cubic perovskite BaTiO₃ (-3% equibiaxial strain in (110)) was studied in PBEsol, where its strain energy Es equals 29.77 meV/atom and its average of the two in-plane principal stresses (tension taken as positive) equals -13.14 GPa.

Sr2TiMnO6 [P4/mmm] (+1.2% uniaxial strain along [110]) was studied in PET-OMat-S (machine-learned potential) (remark: not the ground state), where its strain energy Es equals 1.334 meV/atom and its tension-positive uniaxial stress equals 2.917 GPa.

Within BLYP, Sn₂GeSeTe₂ [P3̄m1] (under biaxial strain of +1.6% in the (0001) plane, other dimensions fixed) (remark: doubtful) is found to have a strain energy Es of 4.207 meV/atom.

Within MACE-MPA-0 (machine-learned potential), Na₂MnCoAs₂ [P4̄m2] (+1.6% equibiaxial strain in (110)) is found to have a strain energy Es of 1.808 meV/atom and an average of the two in-plane principal stresses (tension taken as positive) of 0.910 GPa.

Al (-1% equibiaxial strain in (001)) was studied in PBEsol (remark: doubtful), where its strain energy Es equals 2.464 meV/atom.

Within MACE-MPA-0 (machine-learned potential), HfTiGe2Si2 [C2] (+2.4% biaxial strain in the (001) plane) is found to have a strain energy Es of 14.12 meV/atom and an average of the two in-plane principal stresses (tension taken as positive) of 5.535 GPa.

Within r2SCAN, Ti₃Nb₂N₅ [Immm] (-1% equibiaxial strain in (001)) (remark: doubtful) is found to have a strain energy Es of 3.478 meV/atom.

Within PBEsol, ordered Ga₀.₂₅Al₀.₇₅N [Pm] (uniaxial [100] strain of +1.2%) is found to have a strain energy Es of 1.452 meV/atom and a tension-positive uniaxial stress of 3.709 GPa.